Computed values

Compound; Case; Method; Remark; ⁹⁹Tc quadrupole coupling χ = eQV_zz/h [MHz]
m-zirconia; technetium substituting for zirconium (TcZr), charge 0, spin 3/2, about C1 symmetry, nucleus: Tc with 6 O at 1.94 to 2.16 Å, part of the defect and with the most spin; PBEsol on HSE06 geometries; not checked against measurements; -10.0
β-silicon nitride; technetium substituting for silicon (TcSi), charge +1, spin 1, about Cs symmetry, nucleus: Tc with 4 N at 1.83 to 1.92 Å, part of the defect and with the most spin; DD-PBE0 on HSE06 geometries; not checked against measurements; 19.6